Simulation summary

bilayer of MoSiGeN4 (N-Ge-N-Mo-N-Si-N from the bottom) on MoSi2N4 in AbBcBbA BcCaCcB stacking, sites lettered from the bottom, anions in capitals, strained to a common lattice by rev-vdW-DF2 (remark: not checked against measurements) => vacuum-aligned VBM (upper-side vacuum) -4.794 eV, conduction band edge with respect to the vacuum level above the slab -3.942 eV
bilayer of α-In2Se3-type In2Te3 (fourfold side up) on α-In2Se3-type In2Te3 (fourfold side down) in AbBcA CaBbC stacking, sites lettered from the bottom, anions in capitals by r2SCAN+rVV10 (remark: not checked against measurements; a layer's own planes slip at some shifts, so it may keep its form only by symmetry) => Ev relative to the top-surface vacuum level (maximum at k = 0.33 × ΓM from Γ) -4.743 eV, proportion of the valence-band-edge state localised in layer 1 from the bottom 50 %, proportion of the valence-band-edge state localised in layer 2 from the bottom 50 %, vacuum-aligned CBM at M (top-side vacuum reference) -3.995 eV, layer-projected weight of the conduction band minimum (CBM) on layer 1 from the bottom 50 %, layer-projected weight of the conduction band minimum (CBM) on layer 2 from the bottom 50 %
bilayer of GaSe-type Ga2SSe (S-Ga-Ga-Se from the bottom) on HfS2 in AbC AccA stacking, sites lettered from the bottom, anions in capitals, strained to a common lattice by rev-vdW-DF2 (remark: not checked against measurements) => vacuum-aligned VBM (upper-side vacuum) -6.017 eV, conduction band edge with respect to the vacuum level above the slab -5.048 eV
MoSSe/BP bilayer (MoSSe as S-Mo-Se from the bottom, BP uppermost) in AbA Ca stacking, sites lettered from the bottom, anions in capitals, strained to a common lattice by LDA (remark: not checked against measurements) => vacuum-aligned VBM (upper-side vacuum) -5.216 eV, conduction band edge with respect to the vacuum level above the slab -4.506 eV